formula & case & method & remark & result \\
\hline
amorphous form of InGaZnO$_{4}$ & O atom (bonded to 2 Ga and 1 Zn; 3.32 Å from the defect) at interstitial H (charge +1; as a hydroxyl; nearest metals In at 2.5 Å, Ga at 2.6 Å, Ga at 2.7 Å, Zn at 2.7 Å and In at 3.0 Å) & HSE06 on r2SCAN geometries & such values missed their lab check; a learned potential made the glass & ¹⁷O quadrupole coupling C_Q (eQV_zz/h) 4.89 MHz \\
alpha-cristobalite SiO$_{2}$(101) with 4.9 surface Si-H sites/nm² & reaction Si-H* + SiMe3(NMe2) → Si-SiMe3* + HNMe2 (SiMe3(NMe2) = (dimethylamino)trimethylsilane), 1.63 nm² cell, gas at 10 Pa & transition-state theory on r2SCAN+rVV10 & this method missed its lab check on sticking probabilities; with estimated vibrations & lg(r$_{net}$ / s⁻¹) per site, competing pathways excluded, T = 150 °C -22.6; lg(r$_{net}$ / s⁻¹) per site, competing pathways excluded, T = 250 °C -18.8; lg(r$_{net}$ / s⁻¹) per site, competing pathways excluded, T = 350 °C -16.3; lg(r$_{net}$ / s⁻¹) per site, competing pathways excluded, T = 450 °C -14.4 \\